Compound	Method	Remark	RA [fΩ m²]	Mean electron reflectivity [%]	Landauer conductance divided by cross-sectional area [×10¹⁵ S/m²]
the Σ41 (443)[1-10] symmetric tilt grain boundary in CsCl-type IrAl	PBEsol + Landauer transport	the same calculation in r2SCAN missed its lab check on pure metals' clean boundaries; may depend on the cell's size; may not be converged	7.69	71.5	0.09295